Computed values

Compound & Symmetry & System & Method & Remark & Result \\
\hline
Ga2Mg & P6/mmm, hexagonal & - & PET-OMat-S (machine-learned potential) & - & c44 11.22 GPa; polycrystalline Poisson's ratio ν (Hill average) 0.445; longitudinal wave velocity of the polycrystalline aggregate 3.370 km/s; v_t (polycrystal) 1.058 km/s; θ_D^el 134.4 K \\
PdBaPO6 & P312, trigonal & - & SevenNet-0 (machine-learned potential) & - & bulk modulus B_0 95 GPa \\
SrAl2Te4 & P4/nbm & - & LDA & - & CBM effective mass 0.26 m_0 \\
Li2RbSb & Fm-3m, cubic & - & r2SCAN & - & CBM effective mass 0.44 m_0 \\
K4H4TeSSe2 & Cm, monoclinic & - & optPBE-vdW & - & CBM effective mass 0.38 m_0 \\
AgPd & Fd-3m, cubic & - & r2SCAN & - & λ_ep 0.111; 300 K electron mean free path 30.77 nm \\
AlNiCuMg & F-43m, cubic & - & LDA & without LO-TO splitting & highest phonon wavenumber at q = 0 (without LO–TO splitting) 335 1/cm \\
Ba3As2Sb & P-62m, hexagonal & - & vdW-DF3-opt1 & - & formation energy -1.09 eV atom⁻¹ \\
dimolybdenum nitride (Mo2N) & P63/mmc, hexagonal & - & PBEsol & - & bulk resistivity × MFP, c direction 5.702 10⁻¹⁶ Ω m² \\
PtZrHf2S8 & C2/m, monoclinic & - & PBEsol & doubtful: the gap is so narrow that the bands may be inverted & CBM effective mass 0.41 m_0 \\
TaHfNbC3 & Imm2, orthorhombic & - & PET-OMAD-S (machine-learned potential) & - & min. optical phonon freq. at Γ (imag. as negative) 130.7 1/cm \\
Hg2Zn4Se4TeS & Cm, monoclinic & - & r2SCAN & - & mass density 6.250 g/cc; mean nearest-neighbour distance 2.481 Å; lattice constant a 15.47 Å; b-axis lattice constant 4.112 Å; unit-cell edge length c 9.908 Å; angle β between the conventional lattice vectors a and c 106.3 ° \\
MoCrSn2S8 & P3m1, trigonal & - & r²SCAN+rVV10 & not the ground state; doubtful: two programs disagree under rVV10 & cell volume per atom 20.3 Å³/atom \\
Mg3Cu2Ag3 & P-62m & on the lattice of Mg3Pd2Ag3 & PBEsol & - & density of electronic states g(E) within roughly 0.2 eV on either side of the Fermi level 0.318 states/eV per atom \\
W10CuAg & Immm & - & PBEsol & - & formation energy 0.37 eV atom⁻¹ \\
KNaTl2O2 & Cm & - & MACE-MPA-0 (machine-learned potential) & - & bulk modulus B_0 22 GPa \\
ZnCdMg4O6 & C2/m, monoclinic & - & SevenNet-0+D3(BJ) (machine-learned potential) & - & formation energy -2.29 eV atom⁻¹ \\
molybdenum diphosphide (MoP2) & Cmc21, orthorhombic & -1.5% uniaxial strain along [100] & PBEsol & - & cell volume per atom 14.2 Å³/atom \\
B3PAsSb & Imm2 & - & vdW-DF & - & min. optical phonon freq. at Γ (imag. as negative) 139.8 1/cm \\
TaNa3S2Se2 & Fmm2, orthorhombic & - & r2SCAN & - & min. optical phonon freq. at Γ (imag. as negative) 44.02 1/cm \\
SnSiC & P-3m1 & on the lattice of GeSiC & PET-OMat-S (machine-learned potential) & without LO-TO splitting & highest phonon wavenumber at q = 0 (without LO–TO splitting) 964 1/cm \\
Co4AlTi & F-43m, cubic & - & PBEsol & doubtful: two programs disagree under PBEsol & magnetization M 0.27 Bohr magnetons per atom \\
Al5Ti & Cm, monoclinic & - & PBEsol & - & density of electronic states g(E) within roughly 0.2 eV on either side of the Fermi level 0.515 states/eV per atom; intraband plasma frequency ω_p (isotropic average) 5.303 eV; directionally averaged resistivity–mean free path product 11.41 10⁻¹⁶ Ω m² \\
GaAl2LuN4 & Pmm2, orthorhombic & - & PET-MAD-S 1.6 (machine-learned potential) & - & cell volume per atom 12.0 Å³/atom \\